| Formula | Symmetry | System | Theory | Result |
|---|---|---|---|---|
| NiAgIn2 | Imm2, orthorhombic | (100) facet, slab thickness = 8.8 Å | hybrid DFT (HSE06) | near-Fermi-level density of states (DOS, window half-width ≈ 0.2 eV) 0.289 states/eV per atom |
| Sr2MoO4 | Fmmm | - | DFT (r2SCAN) | near-Fermi-level density of states (DOS, window half-width ≈ 0.4 eV) 0.353 states/eV per atom |